## B2Al3P4As [R3m, No. 160], silicon incorporated on the phosphorus sublattice (site 2 of 4), 1 out of 16
r2SCAN+D3(BJ) results
substitutional energy: 0.97 eV

## Al2PSb [R3m], Si substituting for Sb, 1 in 7
MACE-MPA-0 (machine-learned potential) results
substitutional energy: 0.53 eV